{"formula": "free-standing β-Ga2O3 (100) slab (C2/m phase) with 6 cation layers", "case": "4 HF adsorbed per side per 35 Å², (2×1) surface unit cell, indices of the 12.2 × 3.0 × 5.8 Å bulk cell", "xc": "r²SCAN+rVV10", "remark": "not checked against measurements", "surface energy per unit area (mean of both faces, relative to the crystal and free HF at 0 K) [J m⁻²]": -0.79, "energy relative to the bulk β (C2/m) phase and free HF at 0 K [meV per cation]": -144.9, "average adsorption energy E_ads per HF molecule, referenced to the clean slab (negative if favourable) [eV]": -0.925}